Simulation summary

r2SCAN molecular dynamics predicts that the recoil ejection of NH from the surface of restructured a-Si₃N₄ with NH₂ and NH (NH with 2 N-Si bonds to the surface given 10.53 eV of translational energy straight out along the normal, its N starting 2.12 Å under the highest atom, single run in a 1.16 nm² cell at 0 K) (remark: a learned potential made the glass) has a ΔE_pot(t = 57.8 fs) of 8.26 eV, a ΔE_pot(t = 72.8 fs) of 8.45 eV and a ΔE_pot(t = 87.8 fs) of 8.44 eV.

r2SCAN molecular dynamics gives one impact of a neutral 50 eV Ar atom on fluorinated monoclinic HfO₂(1̄11) surface with 18.3 F atoms per nm² (normal impact, in-plane distance from the aim point 1.14 Å for F (height 1.0 Å) and 1.30 Å for Hf (depth 0.5 Å), sample at 0 K, depths referenced to the topmost host atom, negative outward) (remark: one trajectory, not a mean) a ΔE_pot(t = 0.6 fs) of -0.02 eV, a ΔE_pot(t = 4.6 fs) of 0.07 eV, a ΔE_pot(t = 8.7 fs) of 0.99 eV, a ΔE_pot(t = 12.9 fs) of 5.47 eV, a ΔE_pot(t = 17.4 fs) of 9.30 eV and a ΔE_pot(t = 22.4 fs) of 11.45 eV.

r2SCAN molecular dynamics gives one impact of a neutral 50 eV Ar atom on bare W(110) (incident along the normal, aimed at a point 0.1 Å from the highest W atom, on a line that passes 0.10 Å from W at the top and 1.48 Å from W 2.1 Å below the top, slab at 0 K, depths below the host's highest atom, negative above it) (remark: one trajectory, not a mean) a ΔE_pot(t = 391.3 fs) of 11.58 eV.

r2SCAN molecular dynamics gives one impact of a neutral 6.8 eV Xe atom on bare Pt(111) (incident at 30° from the normal, on a line that passes 0.92 Å from Pt at the top and 1.86 Å from Pt at the top, slab at 0 K, depths below the host's highest atom, negative above it) (remark: one trajectory, not a mean) a ΔE_pot(t = 119.8 fs) of 3.69 eV, a ΔE_pot(t = 161.8 fs) of 2.74 eV, a ΔE_pot(t = 197.8 fs) of 2.41 eV, a ΔE_pot(t = 233.8 fs) of 2.79 eV, a ΔE_pot(t = 269.8 fs) of 2.64 eV and a ΔE_pot(t = 305.8 fs) of 2.17 eV.

r2SCAN molecular dynamics gives one impact of a neutral 35 eV Ar atom on (100)-oriented Si slab with a 2×1 reconstruction and every dimer atom singly terminated by Cl (incident along the normal, on a line that passes 1.91 Å from Si 1.2 Å below the top and 0.14 Å from Si 2.5 Å below the top, slab at 0 K, depths below the host's highest atom, negative above it) (remark: one trajectory, not a mean) a ΔE_pot(t = 1 fs) of -0.03 eV, a ΔE_pot(t = 6 fs) of 0.05 eV, a ΔE_pot(t = 11 fs) of 0.42 eV, a ΔE_pot(t = 16.1 fs) of 1.16 eV, a ΔE_pot(t = 21.2 fs) of 1.61 eV and a ΔE_pot(t = 26.3 fs) of 1.25 eV.

r2SCAN molecular dynamics predicts that one impact of a neutral 15 eV Ar atom on amorphous SiO₂ slab bearing 1.4 free OH groups per square nanometer (incident along the normal, aimed at a point 0.1 Å from the middle of the widest gap between the top atoms, on a line that passes 0.78 Å from O 3.4 Å below the top and 1.48 Å from Si 3.7 Å below the top, slab at 0 K, depths below the host's highest atom, negative above it) (remark: the total energy wasn't well conserved; one trajectory, not a mean; a learned potential made the glass) has a ΔE_pot(t = 68.8 fs) of 9.03 eV, a ΔE_pot(t = 125.8 fs) of 7.51 eV, a ΔE_pot(t = 166.3 fs) of 6.15 eV, a ΔE_pot(t = 208.3 fs) of 5.47 eV, a ΔE_pot(t = 250.3 fs) of 4.55 eV and a ΔE_pot(t = 290.8 fs) of 4.77 eV.

r2SCAN molecular dynamics predicts that the recoil ejection of F from the surface of fluorinated α-Al2O3(1-102), with 8.2 terminal F and 8.2 bridging F per nm² (F coordinated to 1 Al of the surface and sitting 0.01 Å below the top atom, one run after a 8.636 eV kick straight out along the normal, lateral cell area 1.22 nm², 0 K) has a ΔE_pot(t = 6 fs) of 1.94 eV, a ΔE_pot(t = 13.19 fs) of 4.05 eV, a ΔE_pot(t = 20.64 fs) of 5.33 eV, a ΔE_pot(t = 32 fs) of 6.18 eV, a ΔE_pot(t = 46.33 fs) of 6.89 eV and a ΔE_pot(t = 63.42 fs) of 7.50 eV.

r2SCAN molecular dynamics gives one impact of a neutral 25 eV Ar atom on (2×1)-reconstructed Si₀.₅Ge₀.₅(100) surface with every dimer atom capped by a single Cl (incident along the normal, on a line that passes 0.53 Å from Cl 2.0 Å above the top and 1.22 Å from Ge at the top, slab at 0 K, depths below the host's highest atom, negative above it) (remark: one trajectory, not a mean) a ΔE_pot(t = 43.2 fs) of 3.20 eV, a ΔE_pot(t = 55.9 fs) of 5.04 eV, a ΔE_pot(t = 87.9 fs) of 11.55 eV, a ΔE_pot(t = 118.9 fs) of 13.29 eV, a ΔE_pot(t = 133.9 fs) of 14.84 eV and a ΔE_pot(t = 163.9 fs) of 15.30 eV.